DFT results

Calculations on a neutral vacancy on the Sn sublattice (next to 2 S and 4 Se) in orthorhombic Sn₂SSe₃ (space group Pmn2₁) (relative to the pure elements, supercell of 24 atoms) with r2SCAN meta-GGA (remark: doubtful: it includes the strain energy of another functional's geometry) yield an E_form of 2.9 eV.
Calculations on a neutral vacancy on the O sublattice (next to 1 Cu and 3 In) in cubic CuIn₄AlO₈ (copper indium aluminum oxide) (space group F4̄3m) (relative to the pure elements, supercell of 28 atoms) with DFT (PBEsol) yield an E_form of 3.4 eV.
Calculations on neutral H at an interstitial site in hexagonal ZrNbAlC (zirconium niobium aluminum carbide) (space group P6̄m2) (relative to the pure elements, supercell of 32 atoms) with r2SCAN meta-GGA yield an E_form of -0.3 eV.
Calculations on a neutral Se-on-Te antisite (site 1 of 2) in monoclinic Hf₅S₅Se₃Te₂ (space group Cm) (relative to the pure elements, supercell of 30 atoms) with r²SCAN+D3(BJ) yield an E_form of -0.9 eV.
With OFR2, we obtain for neutral C at an interstitial site in tetragonal Ru-Ni compound RuNi₄ (space group I4/m) (30-atom host supercell, Ru-rich regime) (remark: doubtful: it includes the strain energy of another functional's geometry) an E_form of 0.7 eV.
Calculations on a neutral Ta-on-Zr antisite (site 1 of 2) in a sheet of Zr₂TaSnSe₈ (zirconium tantalum tin selenide) (relative to the pure elements, supercell of 36 atoms) with r²SCAN+SOC (remark: doubtful: it includes the strain energy of another functional's geometry) yield an E_form of 1.9 eV.
With DFT-LDA, we obtain for a neutral Al vacancy (site 2 of 3) in In4Al3P7 (space group R3m) (42-atom cell, from the pure elements) (remark: doubtful: it includes the strain energy of another functional's geometry) an E_form of 4.4 eV.
With r2SCAN meta-GGA, we obtain for neutral H at an interstitial site in orthorhombic W-Mo compound WMo₁₅ (space group Cmmm) (32-atom host supercell, W-rich regime) an E_form of 0.6 eV.
With PET-MAD-S 1.6 (machine-learned potential), we obtain for a neutral vacancy on the Ti sublattice (site 3 of 4) in tetragonal Ti₈CN₃ (space group P4̄m2) (relative to the pure elements, supercell of 24 atoms) an E_form of 4.4 eV.
With DFT (PBEsol), we obtain for a neutral vacancy on the Sr sublattice in cubic Sr₃Ni₄Ge₄ (strontium nickel germanide) (space group I4̄3m) (relative to the pure elements, supercell of 33 atoms) an E_form of 2.1 eV.
With r²SCAN+D3(BJ)-ATM, we obtain for a neutral Ru-on-Al antisite (site 3 of 6) in orthorhombic W-Ru-Cu-Al compound WRuCu₂Al₆ (space group Amm2) (relative to the pure elements, supercell of 30 atoms) an E_form of -0.7 eV.
With PET-MAD-S 1.6 (machine-learned potential), we obtain for a neutral vacancy on the Ir sublattice in tetragonal CaIr₄Si₂ (calcium iridium silicide) (space group P4₂/mnm) (relative to the pure elements, supercell of 28 atoms) an E_form of 1.9 eV.